First-principles data

monoclinic In2Te4S (space group C2/m) / r2SCAN+D3(BJ) (remark: doubtful: the cell and its end members may not have kept one structure) / energy of mixing from In2Te5 and In2S5 in the C2/m structure: 110.8 meV/atom